DFT results

Compound & Space group & Method & Result \\
\hline
NbMnBa$_{4}$O$_{8}$ & Cmmm, #65 & r2SCAN+U & mass density 6.17 g/cc; E$_{hull}$ (compound itself excluded from the hull) -42 meV atom⁻¹ \\
Sr3Mn2O7 & I4/mmm & DFT-r2SCAN & mass density 5.59 g/cc; E$_{hull}$ (compound itself excluded from the hull) 9 meV atom⁻¹; cohesion energy 5.35 eV atom⁻¹ \\
InFeF$_{6}$ & Imma, #74 & r2SCAN+U & mass density 3.05 g/cc; E$_{hull}$ (compound itself excluded from the hull) 27 meV atom⁻¹ \\
RhLi$_{2}$F$_{6}$ & P4$_{2}$/mnm, #136 & DFT-r2SCAN & mass density 3.99 g/cc; E$_{hull}$ (compound itself excluded from the hull) -61 meV atom⁻¹; cohesion energy 3.97 eV atom⁻¹ \\